First-principles data

| compound | symmetry | system | functional | remark | result | measured |
|---|---|---|---|---|---|---|
| chromium disulfide (CrS2) | I-42d | - | LDA | - | net magnetization 0.66 μ_B/atom | - |
| Mo2W2S4Se3Te | Pm | superlattice period 1 + 1 | r2SCAN+D3(BJ) | doubtful | average electron effective mass 0.53 m_e | - |
| bismuth trisulfide (Bi2S3) | - | 2D slab, double layer, interlayer rotation 180°, S–S eclipsed across the interface | PBE+D3 | - | calculated energy band gap 0.95 eV | - |
| BiSbSeTe2 | - | sheet, two layers, turned 180°, Te over Sb | r2SCAN+rVV10 | doubtful | electron affinity (EA) 4.36 eV | - |
| Cs2WBr3Cl3 | R-3m | superlattice period 2 + 2 | r2SCAN | - | E_f -1.48 eV/atom | - |
| HCaOCl | P63mc | - | PBE | - | average electron effective mass 0.42 m_e | - |
| HfSeS | P3m1 | superlattice period 1 + 1 | PBE+D3(BJ) | - | compression modulus 39 GPa | - |
| InGaSeS | Pm | superlattice period 3 + 3 | PET-OMAD-S (machine-learned potential) | - | E_f -0.50 eV/atom | - |
| ScInGa2O6 | P-3m1 | 1 + 1 superlattice | r2SCAN | - | hole conductivity effective mass (directional harmonic mean) 2.453 m_e | - |
| Y6AlGaC2 | Fm-3m | superlattice period 1 + 1 | SevenNet-l3i5 (machine-learned potential) | - | compression modulus 81 GPa | - |
| SnGeSi4 | I-4m2 | superlattice period 1 + 1 | PBEsol | - | polycrystalline transverse sound velocity 3.671 km/s; θD^el 428.6 K | - |
| wurtzite gallium(III) nitride | P63mc | - | PBEsol | - | ⟨ε∞⟩ 5.839; directionally averaged long-wavelength refractive index 2.416 | electronic permittivity = 5.35, refractive index = 2.6 (near the band-gap wavelength) |